Calculations on O-vacancy defect in amorphous Ga$_2$O$_3$ (E$_F$ at the CBM, referenced to ½O$_2$) with DD-PBE0 (remark: a learned potential made the glass; not checked against measurements) yield a standard deviation over samples of the lowest formation energy among all sites, charge +2 of 0.40 eV and a standard deviation over samples of the lowest formation energy among all sites, charge 0 of 0.17 eV.
Calculations on interstitial H in a-InGaZnO$_4$ cooled at a rate of 3 K ps⁻¹ (E$_F$ at the CBM, referenced to ½H$_2$) with HISS (remark: a learned potential made the glass; not checked against measurements) yield a standard deviation over samples of the lowest formation energy among all sites, charge +1 of 0.23 eV and a s.d. across samples of the lowest-energy-site defect formation energy (charge state -1, hydride-only data for charge state -1) of 0.10 eV.